First-principles data

With BLYP, we obtain for Sn2CdHgSe4 (space group No. 10) a density of states within about 0.2 eV of the Fermi level of 0.149 states/eV per atom.

Calculations on SrNbS3 (space group Pm-3m) with r2SCAN yield a density of states within about 0.2 eV of the Fermi level of 0.275 states/eV per atom.

With PBEsol, we obtain for CuAsSe4 (space group C2/m) (+3.6% shear strain between [100] and [010]) a density of states within about 0.2 eV of the Fermi level of 0.519 states/eV per atom, an energy relative to the unstrained cell of 1.177 meV/atom and a shear stress of 0.485 GPa.

Calculations on Pt5ZnAl2 (space group No. 65) (at the lattice parameters of Ni5ZnAl2) with PBEsol yield a density of states within about 0.2 eV of the Fermi level of 0.121 states/eV per atom.